HSE06-D3(BJ)//r2SCAN+rVV10 predicts that the reaction HfCl4 → HfCl3* + Cl* at a full inhibitor layer of benzoic acid (bound by PhCOOH + OH* → C7H5O2* + H2O; 5.0 per nm²) on amorphous HfO2 with 6.7 OH per nm² (1.19 nm² cell) (remark: not checked against measurements; one patch of a glass that a learned potential made) has a ΔE_rxn (separated reactants → adsorbed products) of 1.83 eV.
optB88-vdW//r2SCAN+rVV10 gives MoCl5 adsorbed on a full inhibitor layer of CF3C2H4SH (bound by CF3C2H4SH → C3H4SF3* + ½ H2; 6.1 per nm²), less one molecule per cell, on bare W(110) (1.48 nm² cell) (remark: not checked against measurements; it binds more strongly between the inhibitors; the reference layer relaxed to a lower form) a molecular adsorption energy (negative if bound) of -0.65 eV.